Computed values

| formula | symmetry | system | functional | remark | result |
|---|---|---|---|---|---|
| C<sub>2</sub>N<sub>2</sub>H<sub>5</sub>Cl | Cmc2<sub>1</sub> | 2D form, 1L | vdW-DF-cx | doubtful | electron affinity (EA) 2.54 eV |
| RbIF | I4/mmm | - | DFT-r2SCAN | - | volume per atom 30.5 A^3/atom |
| Ag7In6 | R-3m | (10-11) surface, 14.4 Å film | HSE12 | doubtful: it includes the strain energy of another functional's geometry | specific surface energy 0.55 J m⁻² |
| (100) Ti<sub>4</sub>Al surface | Imma | 8.8-Å-thick slab | r2SCAN+D3(BJ) | - | work function φ 4.33 eV |